Simulation summary

Crystal  Space group  Case  Theory  Remark  Result
five-coordinate site of GaF3(01-12)  -  reaction Ga(Me2amd)* + 2 F* → Ga vacancy + GaF2(Me2amd)(g) (Me2amd = N,N'-dimethylacetamidinate) at a top Ga atom (originally bonded to 5 F), surface area of 2.01 nm² per cell  r²SCAN+rVV10  not checked against measurements  energy change on desorption of the etch product 5.58 eV
additional iridium atom in the amorphous Ir45Ta55 matrix  -  optimized from starting points in the largest free-volume pockets, avg. over sites  r²SCAN  a learned potential made the glass  QTAIM charge of Ir at the equilibrium position -1.28 e; QTAIM atomic volume of Ir at the equilibrium position 19.0 Å3; magnetic moment of Ir at rest 0.0 μ_B; nearest-neighbor distance of Ir in the relaxed structure 2.53 angstrom
two-Si-backed N dangling-bond trap near the Si2N2O-on-Si(001) interface  -  0.9 Å into the amorphous Si2N2O from interface 1, total charge 0, reaction: N• + H2 → N-H + H  RPBE  one path at one site in one model; the released atom ends up bonded, not free; an end point may not be fully relaxed; more than one step, with one saddle converged; the path dips below its start; not checked against measurements  forward barrier height 1.11 eV
SnS-type monolayer SnS  -  at +4% strain along the armchair axis with the other axis held, uniform polarization reversal at fixed lattice, s is the path length over all atoms  r²SCAN+rVV10  not checked against measurements  armchair-direction polar displacement of the metals at reaction coordinate s = 0.16 Å 0.43 angstrom; armchair-direction polar displacement of the metals at reaction coordinate s = 0.35 Å 0.33 angstrom; armchair-direction polar displacement of the metals at reaction coordinate s = 0.56 Å 0.17 angstrom; armchair-direction polar displacement of the metals at reaction coordinate s = 0.8 Å 0.04 angstrom; armchair-direction polar displacement of the metals at reaction coordinate s = 1.01 Å 0.00 angstrom
polar orthorhombic Hf0.5Zr0.5O2 (space group Pca2_1) with 6.25% of the cations replaced by Sc and 3.12% of the anions replaced by F  -  fully relaxed, one Hf15Zr15Sc2O62F2 special quasirandom structure (SQS), single-domain, x_1 along the long axis and x_3 along P, with P referenced to fluorite  r²SCAN  not checked against measurements  elastic modulus C11 365 GPa; elastic modulus C22 393 GPa; elastic modulus C33 390 GPa; elastic modulus C23 128 GPa; elastic modulus C13 104 GPa; elastic modulus C12 139 GPa
IGZO  P2/m  W-vacancy pair (WIn–VZn), Ga and Zn ordered in rows, charge +1, on the In site with 6 O at 2.17 to 2.23 Å, atom: W with 7 O at 1.82 to 2.39 Å, part of the defect  HSE06 ΔSCF on r²SCAN geometries  such values missed their lab check, which had only other elements  W 4f XPS chemical shift vs. W on the Ga site (q = +3) -0.87 eV
NH2/NH-terminated β-Si3N4(0001) (6.0 NH2 nm⁻², 6.0 NH nm⁻²)  -  gain peak (mostly the twist of NH2 bonded to two Si; the lower in wavenumber of 2 such) in the infrared difference spectrum (after less before, reacting groups only, field normal to the surface, 20 cm-1 line width) of the step N-H* + MoF6 → N-MoF5* + HF, in-plane cell area of 1.5 nm²  r²SCAN+rVV10  such values missed their lab check in r2SCAN+rVV10; the product may have lower forms  harmonic vibrational frequency 1105 1/cm
Al(N(CH3)2) on the Al/Rh-terminated RhAl(110) surface  -  -  rev-vdW-DF2  -  net charge of the adsorbed species by Bader analysis 1.04 e; work function change upon adsorption at one adsorbate per 1.01 nm² -0.49 eV; highest harmonic vibrational frequency of the adsorbate 2984 1/cm
bond scission of adsorbed MoOBr3 that gives MoBr3* and O* on molybdenum (321)  -  -  optB88-vdW//rev-vdW-DF2  the same calculation in rev-vdW-DF2 missed its lab check; further bonds break past the saddle; the top lies below the separated reactants or products  energy barrier for the surface reaction from the adsorbed initial state 0.28 eV
Cu  Fm-3m  C-P pair (interstitial C and P on Cu's site), 108-site supercell, 1.75 Å apart, sharing no host neighbours, C beside 4 Cu  r²SCAN  not checked against measurements  Eb (positive if bound) 0.304 eV
regular arsenic-arsenic bond near the interface of Al2O3 with the arsenic-terminated (001) face of In0.5Ga0.5As  -  1.2 Å into the In0.5Ga0.5As from interface 1, the upper As-terminated (001) face of In0.5Ga0.5As against Al2O3, at a site bonded to 1 As + 1 Ga + 1 In  TASK  one site in one model; the same calculation in HSE06 missed its lab check  effective electron correlation energy, U_eff, of the defect in charge state +1 0.12 eV
(Ca, Si)-codoped w-AlN with Ca on 8.33% and Si on 8.33% of cation sites  -  σ = 0, single SQS configuration, Al40Ca4Si4N48  HSE06  -  longitudinal acoustic velocity along c (open circuit) 10.47 km s⁻¹